Calculated properties

| Crystal | Case | Functional | Remark | Result |
|---|---|---|---|---|
| In-Ga-Zn oxide (amorphous, 3:2:1 metal atomic ratio) | O atom (neighbours Ga at 1.80 Å (which has 4 O), Zn at 1.91 Å (5 O), Zn at 1.92 Å (4 O)), non-defective cell, melt-quench realization 5 | HSE06 ΔSCF on r2SCAN geometries | not checked against measurements; a learned potential made the glass | ΔE<sub>B</sub>(O 1s) with respect to the pristine-film O average 0.02 eV |
| α-AlF<sub>3</sub>(01-12) at its sixfold-coordinated site | ligand transfer F* + AlCl(CH3)2 → CH3* + AlFCl(CH3), which hands CH3 to a top Al atom (originally bonded to 6 F; already with 2 CH3 in place of as many F), lateral cell area of 1.92 nm² | rev-vdW-DF2//r2SCAN+rVV10 | not checked against measurements; other bonds change too | net reaction energy including product desorption, relative to the separated reactants 0.58 eV; reaction energy from the separated reactants to the adsorbed products, before desorption -1.42 eV; E<sub>des</sub>(product) 2.00 eV |
| In-Ga-Zn oxide (amorphous, 2:1:3 metal atomic ratio) | In atom (bonded to 6 O; 3.97 Å from the defect) at interstitial H (charge -1; as H on metal; nearest metals Zn at 1.7 Å, Ga at 1.8 Å, In at 2.6 Å, Ga at 3.0 Å and Zn at 3.0 Å) | HSE06 on r2SCAN geometries | such values missed their lab check, which had only other elements; a learned potential made the glass; usually not the lowest form at this charge; the sign means little, as η is near 1 | quadrupole coupling constant C_Q of ¹¹⁵In 143 MHz |
| amorphous Ga-Zn-O with Ga:Zn = 1:1 | O atom (bonded to 2 Ga and 2 Zn; 3.38 Å from the defect) at an O vacancy with one H 2.5 Å away (charge -1; as H on metal; the missing O was bonded to 1 Ga and 2 Zn; the metals nearest to the vacant site are Ga at 1.6 Å, Zn at 1.7 Å, Zn at 2.2 Å, Ga at 2.9 Å and Ga at 3.3 Å) | DFT (r2SCAN) | not checked against measurements; a learned potential made the glass; metals trap two of the electrons; without the cell's charged background, about 0.2 eV higher per unit of positive charge; with the core hole its sign may differ | initial-state oxygen 1s core-electron binding energy minus its mean value in the film without defects 0.39 eV; initial-state O 1s core-level binding energy shift relative to the same atom in the defect-free structure -0.17 eV |
| amorphous In-Ga-O with In:Ga = 2:1 | O atom (bonded to 3 In and 1 Ga at 1.96 to 2.34 Å), non-defective cell, melt-quench realization 8 | r2SCAN with semicore states | such values missed their lab check; a learned potential made the glass | ¹⁷O QCC (C_Q) 3.00 MHz |
| clean Si(100)-p(2×2) buckled-dimer surface after addition of 6.8 Br atoms per nm² | recoil ejection of SiBr from the surface, one run with SiBr recoiling as a unit at an initial 16.57 eV along the outward normal, bound to the surface by 3 Si–Si bonds, its Si starting 2.10 Å below the uppermost atom, 1.18 nm² supercell at 0 K | r2SCAN molecular dynamics | - | maximum attractive force on the departing SiBr 4.72 eV/Å; increase in SiBr height at maximum force F<sub>max</sub> 1.20 angstrom; angle between the SiBr velocity and the surface normal at the moment of escape 6 degrees; in-plane centre-of-mass kinetic energy of the SiBr group as it comes free 0.08 eV; rotation-vibration kinetic energy of the SiBr fragment as it breaks free of the surface 0.28 eV; E<sub>kin</sub> of the slab at the instant the ejected SiBr clears the surface 0.90 eV |
| Pt(MeCp)Me3 adsorbed on bare GaN(10-10) | molecular adsorption, coverage 1.01 nm⁻² | HSE06-D3//r2SCAN+rVV10 | not checked against measurements; partly dissociated, with a bond stretched by over 18%; at best metastable, as a reacted form is lower in r2SCAN+rVV10 | adsorption energy, defined as E(adsorbate/surface) − E(surface) − E(free adsorbate) -1.92 eV |
| ferroelectric orthorhombic hafnia | complex formed by a titanium atom occupying a hafnium lattice site and the oxygen vacancy (Ti<sub>Hf</sub>–V<sub>O</sub>), charge -1, spin 1/2, on the O site with 4 Hf at a mean 2.18 Å, about C1 symmetry, nucleus: Hf with 7 O at 2.03 to 2.25 Å, 3.91 Å from the atom with the most spin | hybrid DFT (HSE06) | hardly checked against measurements for such a metal; the electron may be partly the host's own; the isotropic part lacks core polarization | isotropic component of the ¹⁷⁷Hf hyperfine tensor 5.18 MHz; ¹⁷⁷Hf anisotropic hyperfine parameter b (A∥ = a + 2b) 0.34 MHz |
| gallium phosphide | osmium atom occupying a gallium lattice site (Os<sub>Ga</sub>), charge 0, spin 1/2, about C3v symmetry, nucleus: Ga with 4 P at 2.36 Å, 7.78 Å from the atom with the most spin, mean of 3 alike | DD-PBE0 on HSE06 geometries | - | Voronoi spin population of the atom 0.005 electrons |
| V_Ga near the SiO<sub>2</sub>/GaN(1-100) interface | depth 6.2 Å in GaN from interface 2, 4 N nearest neighbours | hybrid DFT (HSE06) | one site in one model; this method missed its lab check | 0/-1 trap level above the GaN valence band edge 1.41 eV; trap level (0/-1) below E<sub>C</sub> of GaN 1.80 eV; (0/-1) charge transition level above the VBM of amorphous SiO<sub>2</sub> 2.68 eV; depth of the (0/-1) defect level below the conduction band edge of amorphous SiO<sub>2</sub> 4.79 eV; -1/-2 trap level above the GaN valence band edge 1.95 eV; trap level (-1/-2) below E<sub>C</sub> of GaN 1.27 eV |
| gas-phase ligand exchange between Hf(N(CH<sub>3</sub>)<sub>2</sub>)4 and Si<sub>2</sub>H<sub>6</sub> yielding HfH(N(CH<sub>3</sub>)<sub>2</sub>)3 and CH<sub>3</sub>N(CH<sub>3</sub>)SiH<sub>2</sub>SiH<sub>3</sub> | - | r2SCAN-D4//ωB97X-D3(BJ) | not checked against measurements | molar reaction enthalpy Δ<sub>r</sub>H at T = 298 K 57.0 kJ/mol |
| bare Ta(110) | ordered monolayer of the thiol C6H5F9S (R-SH → RS* + ½ H2, R = 1H,1H,2H,2H-perfluorohexyl), 3.26 molecules per nm², 1 per cell | rev-vdW-DF2 | not checked against measurements | reaction energy per molecule relative to the uncoated surface and gas-phase molecules (negative = favorable) -3.36 eV; SAM formation energy per area vs the unfunctionalized surface and gas-phase precursor (favorable when negative) -10.9 eV/nm²; work function of the unfunctionalized surface 5.00 eV |